{"compound": "3C-silicon carbide", "system": "(110) slab, H-terminated 15.4 Å slab", "method": "PET-OMat-S (machine-learned potential)", "surface energy referenced to the bulk and molecular H₂ [J m-2]": -0.186}
{"compound": "SnGe", "space_group": "Pmna", "system": "(100) slab, H-terminated 8.6 Å slab", "method": "DFT-r2SCAN", "surface energy referenced to the bulk and molecular H₂ [J m-2]": 0.331}
{"compound": "SnSi₂Ge₃", "space_group": "P3m1", "system": "(112̄0) slab, H-terminated 8.1 Å slab", "method": "WC", "remark": "doubtful: it includes the strain energy of another functional's geometry", "surface energy referenced to the bulk and molecular H₂ [J m-2]": 0.126}
{"compound": "SiGe", "space_group": "Iba2", "system": "(100) slab, H-terminated 6.8 Å slab", "method": "rSCAN", "remark": "doubtful: it includes the strain energy of another functional's geometry", "surface energy referenced to the bulk and molecular H₂ [J m-2]": 0.117}
{"compound": "Si₃Ge₂Sn", "space_group": "P3m1", "system": "(112̄0) slab, H-terminated 6.0 Å slab", "method": "DFT (LDA)", "remark": "doubtful: it includes the strain energy of another functional's geometry", "surface energy referenced to the bulk and molecular H₂ [J m-2]": 0.063}
{"compound": "Si", "space_group": "Ia-3", "system": "(110) surface, 7.1 Å film, hydrogen-capped", "method": "PET-OMat-S (machine-learned potential)", "surface energy referenced to the bulk and molecular H₂ [J m-2]": 0.029}
{"compound": "SiSn", "space_group": "Amm2", "system": "(010) surface, 12.7 Å film, hydrogen-capped", "method": "DFT-PBEsol", "surface energy referenced to the bulk and molecular H₂ [J m-2]": 0.361}
{"compound": "gray tin (tin)", "system": "(110) slab, H-terminated 4.7 Å slab", "method": "DFT-r2SCAN", "surface energy referenced to the bulk and molecular H₂ [J m-2]": 0.475}
{"compound": "SnSiGe₂", "space_group": "P3m1", "system": "(112̄0) slab, H-terminated 6.2 Å slab", "method": "DFT-PBEsol", "surface energy referenced to the bulk and molecular H₂ [J m-2]": 0.290}
{"compound": "diamond-cubic Ge", "space_group": "Fd-3m", "system": "(001) surface, 8.5 Å film, hydrogen-capped", "method": "revPBE+D3(BJ)", "remark": "doubtful: it includes the strain energy of another functional's geometry", "surface energy referenced to the bulk and molecular H₂ [J m-2]": 0.971}
{"compound": "SnSi₃", "space_group": "P3m1", "system": "(112̄0) slab, H-terminated 4.0 Å slab", "method": "DFT-PBE", "remark": "doubtful: it includes the strain energy of another functional's geometry", "surface energy referenced to the bulk and molecular H₂ [J m-2]": 0.061}
{"compound": "SnGe₃", "space_group": "R3m", "system": "(112̄0) slab, H-terminated 4.2 Å slab", "method": "PBE+D3", "remark": "doubtful: it includes the strain energy of another functional's geometry", "surface energy referenced to the bulk and molecular H₂ [J m-2]": 0.446}